| Compound | Space group | System | Theory | Remark | Result |
|---|---|---|---|---|---|
| MnNiSi | P63/mmc | - | DFT-PBEsol | - | N(E) within ~0.2 eV of EF 0.599 states/eV per atom; spin polarization around the Fermi energy -7.97 %; maximum site-projected spin moment 2.274 μB; magneto-crystalline anisotropy energy per atom (positive values indicate an easy axis) -0.003 meV/atom; magnetocrystalline anisotropy energy per unit volume (positive values favor an easy axis) -0.040 MJ/m³; μ_orb of the most magnetic element 0.011 μB |
| TaCoPtAl5 | Pmm2 | - | DFT-r2SCAN | - | N(E) within ~0.2 eV of EF 0.388 states/eV per atom; GH 85.98 GPa; E_VRH 218.3 GPa; isotropic Poisson ratio (VRH) 0.270; longitudinal wave velocity of the polycrystalline aggregate 5.763 km/s; isotropic aggregate VS 3.236 km/s |
| Pt2Se3 | R-3m | (0001) plane strained biaxially by -3% | optB88-vdW | - | N(E) within ~0.2 eV of EF 0.248 states/eV per atom |
| ZrPdAuIn | F-43m | - | WC | - | N(E) within ~0.2 eV of EF 0.449 states/eV per atom; Fermi velocity averaged over the Fermi surface 5.763 10⁵ m/s |
| Cd4GeSTe4 | I4mm | - | DFT-r2SCAN | - | N(E) within ~0.2 eV of EF 0.213 states/eV per atom |
| In4Cd3 | R-3m | - | MS1 | doubtful | N(E) within ~0.2 eV of EF 0.433 states/eV per atom |
| Hf5RhIr4 | P4/mmm | - | DFT (LDA) | - | N(E) within ~0.2 eV of EF 0.789 states/eV per atom |
| BaGd2Se3 | P-3m1 | - | DFT-HSE06 | not the ground state | N(E) within ~0.2 eV of EF 0.338 states/eV per atom; spin polarization around the Fermi energy 11.43 %; maximum site-projected spin moment 6.960 μB |